## LiInP2Se6 (P-31c)
r2SCAN+rVV10 results
E_f: -0.53 eV atom⁻¹

## Ca3AlAs3 (Pnma)
DFT (r2SCAN) results
E_f: -1.27 eV atom⁻¹

## K4PdSn4 (C2/c)
DFT (PBE) results
E_f: -0.35 eV atom⁻¹

## rock-salt chromium nitride, spin-paired calculation
DFT (PBE) results
E_f: -0.21 eV atom⁻¹
expt.: CrN (Fm-3m): formation enthalpy -29.8 kcal/mol (298 K)

## AcRu2Ga2 (I4/mmm)
DFT (r2SCAN) results
E_f: -0.46 eV atom⁻¹

## SrCa (P-6m2)
DFT (PBE) results
E_f: 0.03 eV atom⁻¹

## LiSiBO4 (Pc)
DFT (r2SCAN) results
E_f: -2.77 eV atom⁻¹

## MnAgAs (P-62m)
DFT (r2SCAN) results
E_f: -0.13 eV atom⁻¹

## CuNbBr6 (P1)
r2SCAN+D4 results
E_f: -0.85 eV atom⁻¹

## MnPt3O6 (Cmmm)
r2SCAN+U results
E_f: -1.04 eV atom⁻¹

## Fe2IrTcO8 (P2)
DFT (r2SCAN) results
E_f: -1.38 eV atom⁻¹

## ScRe2 (P63/mmc)
DFT (r2SCAN) results
E_f: -0.38 eV atom⁻¹

## CdMn2Te4 (Fd-3m)
DFT (r2SCAN) results
E_f: -0.46 eV atom⁻¹

## AlCrO4 (Cmcm)
r2SCAN+U results
E_f: -2.33 eV atom⁻¹

## GaTaF6 (Fm-3m)
r2SCAN0 results
E_f: -3.12 eV atom⁻¹

## La2ReO5N (Pc)
DFT (r2SCAN) results
E_f: -2.67 eV atom⁻¹

## LaThAsN4 (P21)
r2SCAN+rVV10 results
E_f: -1.09 eV atom⁻¹

## Hg3Re2O8 (P-1)
r2SCAN+rVV10 results
E_f: -1.29 eV atom⁻¹

## Gd2S3 (gadolinium sesquisulfide) (Pnma)
hybrid DFT (HSE06) results
E_f: -2.27 eV atom⁻¹

## Zr2O3 (zirconium sesquioxide) (P42/nmc)
DFT (PBE) results
E_f: -3.08 eV atom⁻¹

## Gd3Au3Sb4 (I-43d)
r2SCAN+rVV10 results
E_f: -0.93 eV atom⁻¹

## KWSbO6 (P-1)
DFT (r2SCAN) results
E_f: -2.02 eV atom⁻¹

## Cs2PtHg (P-3m1)
r2SCAN+rVV10 results
E_f: -0.23 eV atom⁻¹

## ZrCoSi (Pnma)
DFT (r2SCAN) results
E_f: -0.81 eV atom⁻¹

## ReNi2Os (Cmcm)
DFT (r2SCAN) results
E_f: 0.05 eV atom⁻¹

## Ba2FeO3 (P-3m1)
r2SCAN+U results
E_f: -2.18 eV atom⁻¹

## LaCoGe (P4/nmm), spin-paired calculation
DFT (r2SCAN) results
E_f: -0.54 eV atom⁻¹

## MnFeCoAs (I41/amd)
DFT (r2SCAN) results
E_f: -0.17 eV atom⁻¹

## LiZnP (F-43m)
r2SCAN+rVV10 results
E_f: -0.64 eV atom⁻¹

## CuMnMoO5 (C2/c)
r2SCAN+U results
E_f: -1.64 eV atom⁻¹

## RbNaS (P4/nmm)
DFT (PBE) results
E_f: -1.07 eV atom⁻¹

## K2PbMnSe4 (I-42m)
DFT (r2SCAN) results
E_f: -0.93 eV atom⁻¹